Calculated properties

1. a-P₁₃Te₈₇: r2SCAN with HSE06's shift (remark: a learned potential made the glass) refractive index at 1550 nm 4.804
2. a-Ge₁₄Se₇₂S₁₄: r2SCAN with HSE06's shift (remark: a learned potential made the glass) refractive index at 1550 nm 2.435
3. amorphous As24Ge15Te38Se23: r2SCAN with HSE06's shift (remark: a learned potential made the glass) refractive index at 1550 nm 3.568
4. a-Sb₄₃Se₅₁S₆: r2SCAN with HSE06's shift (remark: a learned potential made the glass) refractive index at 1550 nm 3.466
5. amorphous Ge45Si10As8Te37: r2SCAN with HSE06's shift (remark: a learned potential made the glass) refractive index at 1550 nm 4.547
6. amorphous As19Ge17Si10Te54: r2SCAN with HSE06's shift (remark: a learned potential made the glass) refractive index at 1550 nm 3.889
7. a-Ga₃₀Ge₈Te₅₄Se₈: r2SCAN with HSE06's shift (remark: a learned potential made the glass) refractive index at 1550 nm 3.673
8. a-Sb₃₈In₅Se₅₇: r2SCAN with HSE06's shift (remark: a learned potential made the glass) refractive index at 1550 nm 3.464
9. a-Ge₃₅As₃₄Se₃₁: r2SCAN with HSE06's shift (remark: a learned potential made the glass) refractive index at 1550 nm 3.696
10. amorphous Sb38As30Se32: r2SCAN with HSE06's shift (remark: a learned potential made the glass) refractive index at 1550 nm 4.481
11. a-Ge₉Se₆₇S₂₄: r2SCAN with HSE06's shift (remark: a learned potential made the glass) refractive index at 1550 nm 2.406
12. amorphous Ge21In15Te64: r2SCAN with HSE06's shift (remark: a learned potential made the glass) refractive index at 1550 nm 4.383